At the r²SCAN level, OsRu (P-6m2, hexagonal) shows a surface energy γ of the lowest-energy face in its most stable termination of 2.80 J/m2 and a work function Φ for the most stable facet and termination of 4.89 eV.